| compound | symmetry | system | theory | remark | result |
|---|---|---|---|---|---|
| LaAu2ZnGa2 | P-3m1, no. 164 | - | HSE06 | doubtful: it includes the strain energy of another functional's geometry | formation enthalpy -0.58 eV atom⁻¹ |
| MnZnF4 | P21/c, no. 14 | (010) surface plane, slab thickness = 9.6 Å | MACE-MPA-0 (machine-learned potential) | not the ground state | surface energy per unit area 0.46 J/m2 |
| In2GaBi3 | P2/m, no. 10 | - | PBEsol | - | electronic DOS in a window of about ±0.4 eV centered on the Fermi energy 0.477 states/eV per atom |
| Ag3Al | C2/m, no. 12 | (100) surface plane, slab thickness = 8.0 Å | PET-OMAD-S (machine-learned potential) | - | surface energy per unit area 1.21 J/m2 |
| Ga2SiO5 | Cmcm, no. 63 | - | r2SCAN | - | relative permittivity ε_r (electronic contribution, averaged over directions) 3.445; long-wavelength index of refraction (isotropic average) 1.856 |
| W8Cr | I4/mmm, no. 139 | (100) surface plane, slab thickness = 9.4 Å | r2SCAN | - | surface energy per unit area 4.16 J/m2 |
| HfZrMoZn | F-43m, no. 216 | (110) surface plane, slab thickness = 7.0 Å | HSEsol+SOC | - | electronic DOS in a window of about ±0.2 eV centered on the Fermi energy 0.742 states/eV per atom |
| CdHg3Se2Te2 | R3m, no. 160 | - | MACE-MPA-0 (machine-learned potential) | - | Hill shear modulus 13.86 GPa; polycrystalline Young's modulus (Hill) 37.03 GPa; elastic constant C11 61.42 GPa; elastic constant C12 28.80 GPa; elastic constant C13 23.23 GPa; elastic constant C33 64.38 GPa |
| hollandite-type manganese dioxide | - | (110) surface plane, slab thickness = 13.7 Å | HISS | not the ground state | ionization potential (IP) 9.33 eV |
| Pd5BiAs | P4/mmm, no. 123 | neutral Bi-on-Pd antisite (BiPd) (11-fold site), supercell size: 28 atoms, reference: pure elements | optB88-vdW | doubtful: it includes the strain energy of another functional's geometry | energy of formation 2.79 eV |
| Si2CGe | Fmm2 | (100) surface, 12.2 Å film | BEEF-vdW | doubtful: it includes the strain energy of another functional's geometry | surface energy per unit area 1.00 J/m2 |
| YAlCO | P63mc, no. 186 | (11-20) surface plane, slab thickness = 8.6 Å | r2SCAN+D3(BJ) | - | EA 1.96 eV |